Crystal & Space group & Case & Functional & Remark & Average Si–O bond length over 2 bonds to the defect Si [angstrom] \\
\hline
hexagonal lanthanum oxide & - & Si-for-La substitution, charge state -1, Cs symmetry & HSE06 at r2SCAN's lattice & the structure may be metastable in r2SCAN & 1.725 \\
monoclinic HfO2 & P21/c & Si on Hf's site next to a vacancy of Hf, charge -3, C1 symmetry & RPBE at r2SCAN's lattice & - & 1.593 \\